Within r2SCAN+rVV10, the band of the antisymmetric C-H stretch of CH3 bonded to C (the lower in wavenumber of 2 such; one mode per cell) at the reacting site after the step O-MoCl4* + BEt3 → O-MoEtCl3* + BEt2Cl (earlier: MoCl5 binds at O-H and loses Cl as HCl) on low-cristobalite SiO2(101) (single-silanol coverage: 4.9 nm⁻²) (simulation cell of 1.6 nm²) (remark: such values missed their lab check in r2SCAN+rVV10; the product may have lower forms) is found to have a harmonic frequency ω of 3049 cm-1, an anharmonicity-corrected wavenumber (Morse model) of 2923 cm-1 and a harmonic frequency with H replaced by D of 2253 cm-1.